Calculated properties

Ru2Al3 (space group I4/mmm), Al on Ru's site
functional: r²SCAN
relaxation volume V_rel calculated with a supercell of 125 lattice sites: 4.1 Å³

α-cristobalite SiO2(101) surface with 4.9 single silanols/nm², etch step (*O)3Si(OCH3) + HCl(g) → (*O)2SiCl(OCH3) + *OH (HCl breaking the Si-O back bond), in-plane cell area of 1.63 nm²
functional: RPBE//r²SCAN+rVV10
remark: r2SCAN+rVV10 missed its lab check on barriers
activation barrier relative to the adsorbed reactants: 1.69 eV
transition-state energy relative to the separated reactants: 1.58 eV
reverse barrier height: 0.33 eV

amorphous InGaZnO4, O atom (bonded to 4 Zn; 3.76 Å from the defect) at interstitial H (charge +1; as a hydroxyl; nearest metals Zn at 2.4 Å, In at 2.7 Å, In at 2.9 Å, Zn at 2.9 Å and In at 2.9 Å)
functional: r²SCAN
remark: such values missed their lab check; a learned potential made the glass; includes a lasting rearrangement of the glass
¹⁷O C_Q: 5.00 MHz
η (EFG): 0.15

CaPdIn4 (space group Cmcm), r2SCAN structure, axes a < c < b
functional: HSE
ρλ along the a axis at constant λ: 13.0 ×10⁻¹⁶ Ω m²
resistivity–mean free path product for transport along b, constant-λ approximation: 20.7 ×10⁻¹⁶ Ω m²
product of bulk resistivity and electron mean free path for current along c, with constant mean free path: 17.1 ×10⁻¹⁶ Ω m²
ρ·λ (constant-MFP model, with ρ taken as 3/Tr σ): 16.3 ×10⁻¹⁶ Ω m²